Calculated properties

Within HSE06 hybrid DFT, a neutral Pt vacancy (next to 4 Nb and 8 Pt) in NbPd2Pt5 (space group I4/mmm) (32-atom simulation cell) is found to have a density of states within about 0.4 eV of the Fermi energy of 0.540 states/eV per atom.